DFT results

When the etch step (*C)2CH2 + H(g) → (*C)CH3 + *C• (H• breaking the C-C back bond; once the site has reacted with 1 H2) on fully hydrogen-covered diamond(111), a single H on each outermost C (0.88 nm² cell) is calculated with r2SCAN+rVV10 (remark: this method missed its lab check on barriers; its electronic state is in doubt; semilocal DFT tends to lower or remove radicals' barriers), the activation energy of the reverse reaction is 2.33 eV.

We ran r2SCAN with HSE06 band edges on interstitial Mn in HfZrO4 (P-1) (an ordered alloy) (remark: a lower state may be missing; less sure for a partly filled d or f shell; the host's gap may be too narrow) and found that its trap level Et − Ev (3+/2+) is 2.22 eV, its trap depth Ec − Et (3+/2+) is 3.16 eV, its trap level Et − Ev (2+/+) is 3.92 eV and its trap depth Ec − Et (2+/+) is 1.46 eV.